DFT results

Task: estimate the r2SCAN result for monoclinic β-Ga2O3 (C2/m) with 1.67% of the Ga atoms replaced by Nb (6.3×10²⁰ cm⁻³) (dopants: neutral and periodic, site neighbors: 6 O, lattice: undoped r2SCAN, site symmetry: m, SOC: off) (remark: the same calculation in HSE06 missed its lab check; dopant states pin the Fermi level, so the carrier count is an estimate).
Answer: computed Eg(doped) − Eg(undoped), taken between host-like band edges 0.056 eV

Q: What does r2SCAN give for 4H-SiC (P63mc) with Pb on 1.56% of the Si sites (7.6×10²⁰ cm⁻³) (periodic array of neutral dopants, site beside 4 C (hexagonal), at the undoped r2SCAN lattice, site symmetry 3m, no spin-orbit coupling) (remark: the same calculation in HSE06 missed its lab check; another form is close in energy, and other methods may prefer it)?
A: The computed Eg(doped) − Eg(undoped), taken between host-like band edges is -0.013 eV.

Task: estimate the LAK on r2SCAN geometries result for AlP (F-43m) with C on 6.25% of the P sites (1.5×10²¹ cm⁻³) (periodic array of neutral dopants, at the undoped r2SCAN lattice, no spin-orbit coupling) (remark: the same calculation in HSE06 missed its lab check).
Answer: computed Eg(doped) − Eg(undoped), taken between host-like band edges -0.025 eV

Task: estimate the r2SCAN result for C-doped AlAs (F-43m, 3.4×10²⁰ cm⁻³, 1.56% of As sites substituted) (periodically repeated neutral dopants, lattice constants fixed at the undoped r2SCAN values, no SOC) (remark: the same calculation in HSE06 missed its lab check).
Answer: computed Eg(doped) − Eg(undoped), taken between host-like band edges -0.015 eV

Q: What does TASK on r2SCAN geometries give for Ta-doped anatase TiO2 (I41/amd) with 6.25% of the Ti sites substituted (1.8×10²¹ cm⁻³) (periodically repeated neutral dopants, lattice constants fixed at the undoped r2SCAN values, no SOC) (remark: the same calculation in HSE06 missed its lab check)?
A: The computed Eg(doped) − Eg(undoped), taken between host-like band edges is 0.172 eV.

Q: What does TASK on r2SCAN geometries give for ZnO (space group P63mc) doped with 1.2×10²¹ cm⁻³ Ge (2.78% of the Zn sublattice) (periodic doping, neutral charge state, lattice vectors held at pristine r2SCAN values, 3m symmetry at the dopant, SOC off) (remark: the same calculation in HSE06 missed its lab check; another form is close in energy, and other methods may prefer it)?
A: The computed Eg(doped) − Eg(undoped), taken between host-like band edges is -0.266 eV.

Task: estimate the LAK on r2SCAN geometries result for GaAlAs2 (P-4m2) with Si on 12.5% of the Ga sites (1.4×10²¹ cm⁻³) (ordered alloy, periodic array of neutral dopants, at the undoped r2SCAN lattice, no spin-orbit coupling) (remark: the same calculation in HSE06 missed its lab check).
Answer: computed Eg(doped) − Eg(undoped), taken between host-like band edges -0.110 eV

Q: What does LAK on r2SCAN geometries give for crystalline InGaZnO4 (R3m) at a substitutional Re doping level of 1.4×10²¹/cm³ (In-site fraction 11.1%) (non-SOC calculation, crystal with distinct Ga and Zn layers, ordered array of charge-neutral dopants, undoped lattice constants from r2SCAN) (remark: the same calculation in HSE06 missed its lab check)?
A: The computed Eg(doped) − Eg(undoped), taken between host-like band edges is 0.028 eV.

Q: What does TASK on r2SCAN geometries give for R3m InGaZnO4 with W substituted for 4% of the Zn atoms (4.9×10²⁰ cm⁻³) (Ga and Zn in separate layers, periodic neutral dopants, undoped r2SCAN lattice, site symmetry 3m, no SOC) (remark: the same calculation in HSE06 missed its lab check)?
A: The computed Eg(doped) − Eg(undoped), taken between host-like band edges is -0.040 eV.

Task: estimate the LAK on r2SCAN geometries result for InSb (F-43m) with Ge on 3.12% of the Sb sites (4.5×10²⁰ cm⁻³) (periodic array of neutral dopants, at the undoped r2SCAN+rVV10 lattice, no spin-orbit coupling) (remark: the same calculation in HSE06 missed its lab check).
Answer: computed Eg(doped) − Eg(undoped), taken between host-like band edges -0.035 eV

Q: What does TASK on r2SCAN geometries give for bulk SiGe (F-43m) in which Mg substitutes for 6.25% of the Ge (N_Mg = 1.5×10²¹ cm⁻³) (ordered alloy phase, periodic dopants in the neutral charge state, undoped r2SCAN lattice vectors, spin-orbit effects omitted) (remark: the same calculation in HSE06 missed its lab check)?
A: The computed Eg(doped) − Eg(undoped), taken between host-like band edges is -0.318 eV.

Q: What does LAK on r2SCAN geometries give for BAs (F-43m) with Mg on 6.25% of the B sites (2.3×10²¹ cm⁻³) (periodic array of neutral dopants, at the undoped r2SCAN lattice, no spin-orbit coupling) (remark: the same calculation in HSE06 missed its lab check)?
A: The computed Eg(doped) − Eg(undoped), taken between host-like band edges is -0.283 eV.

Task: estimate the LAK on r2SCAN geometries result for In-substituted α-Ga2O3 (R-3c, 1.56% In on the Ga site, 6.5×10²⁰ cm⁻³) (periodically repeated neutral dopants, lattice constants fixed at the undoped r2SCAN values, no SOC) (remark: the same calculation in HSE06 missed its lab check).
Answer: computed Eg(doped) − Eg(undoped), taken between host-like band edges 0.006 eV

Task: estimate the LAK on r2SCAN geometries result for La-doped In2O3 (Ia-3, 4.8×10²⁰ cm⁻³, 1.56% of In sites substituted) (dopants: neutral and periodic, site neighbors: 6 O, lattice: undoped r2SCAN, site symmetry: 2, SOC: off) (remark: the same calculation in HSE06 missed its lab check; another form is close in energy, and other methods may prefer it).
Answer: computed Eg(doped) − Eg(undoped), taken between host-like band edges 0.067 eV

Task: estimate the r2SCAN result for bulk GaAs (F-43m) in which Hg substitutes for 6.25% of the Ga (N_Hg = 1.4×10²¹ cm⁻³) (periodically repeated neutral dopants, lattice constants fixed at the undoped r2SCAN values, no SOC) (remark: the same calculation in HSE06 missed its lab check).
Answer: computed Eg(doped) − Eg(undoped), taken between host-like band edges -0.138 eV

Task: estimate the TASK on r2SCAN geometries result for bulk ZnTe (F-43m) in which As substitutes for 6.25% of the Te (N_As = 1.1×10²¹ cm⁻³) (non-SOC calculation, ordered array of charge-neutral dopants, undoped r2SCAN+rVV10 cell parameters) (remark: the same calculation in HSE06 missed its lab check).
Answer: computed Eg(doped) − Eg(undoped), taken between host-like band edges -0.091 eV

Task: estimate the TASK on r2SCAN geometries result for ZnTe (F-43m) with Al on 3.12% of the Zn sites (5.6×10²⁰ cm⁻³) (periodic array of neutral dopants, at the undoped r2SCAN+rVV10 lattice, no spin-orbit coupling) (remark: the same calculation in HSE06 missed its lab check).
Answer: computed Eg(doped) − Eg(undoped), taken between host-like band edges -0.024 eV

Task: estimate the r2SCAN on r2SCAN+rVV10 geometries result for 2H-MoS2 (P63/mmc) with Ti on 12.5% of the Mo sites (2.3×10²¹ cm⁻³) (bulk layered crystal, periodic array of neutral dopants, at the undoped r2SCAN+rVV10 lattice, no spin-orbit coupling) (remark: the same calculation in HSE06 missed its lab check).
Answer: computed Eg(doped) − Eg(undoped), taken between host-like band edges -0.286 eV

Task: estimate the LAK on r2SCAN geometries result for Ga_Cd-doped wurtzite CdS (P63mc, 2.78% of Cd sites, 5.5×10²⁰ cm⁻³) (non-SOC calculation, ordered array of charge-neutral dopants, undoped r2SCAN+rVV10 cell parameters) (remark: the same calculation in HSE06 missed its lab check).
Answer: computed Eg(doped) − Eg(undoped), taken between host-like band edges -0.068 eV

Q: What does HSE06 on r2SCAN geometries give for orthorhombic Pmc2₁ MgZnO2 with Ta at 1.3×10²¹ cm⁻³ on 6.25% of Mg sites (ordered alloy, periodic array of neutral dopants, at the undoped r2SCAN lattice, site symmetry 1, no spin-orbit coupling) (remark: this method missed its lab check; another form is close in energy, and other methods may prefer it)?
A: The computed Eg(doped) − Eg(undoped), taken between host-like band edges is 0.369 eV.

Task: estimate the LAK on r2SCAN geometries result for bulk BP (F-43m) in which C substitutes for 6.25% of the P (N_C = 2.7×10²¹ cm⁻³) (periodically repeated neutral dopants, lattice constants fixed at the undoped r2SCAN values, no SOC) (remark: the same calculation in HSE06 missed its lab check).
Answer: computed Eg(doped) − Eg(undoped), taken between host-like band edges 0.008 eV

Q: What does TASK on r2SCAN geometries give for Cd-doped InSb (F-43m, 9.0×10²⁰ cm⁻³, 6.25% of In sites substituted) (non-SOC calculation, ordered array of charge-neutral dopants, undoped r2SCAN+rVV10 cell parameters) (remark: the same calculation in HSE06 missed its lab check)?
A: The computed Eg(doped) − Eg(undoped), taken between host-like band edges is 0.031 eV.

Task: estimate the r2SCAN result for Zr-doped GaAs (F-43m, 6.9×10²⁰ cm⁻³, 3.12% of Ga sites substituted) (periodically repeated neutral dopants, lattice constants fixed at the undoped r2SCAN values, no SOC) (remark: not checked against measurements).
Answer: computed Eg(doped) − Eg(undoped), taken between host-like band edges 0.146 eV

Task: estimate the r2SCAN result for R3m InGaZnO4 with Sn substituted for 4% of the Zn atoms (4.9×10²⁰ cm⁻³) (non-SOC calculation, crystal with distinct Ga and Zn layers, ordered array of charge-neutral dopants, undoped lattice constants from r2SCAN) (remark: the same calculation in HSE06 missed its lab check).
Answer: computed Eg(doped) − Eg(undoped), taken between host-like band edges -0.088 eV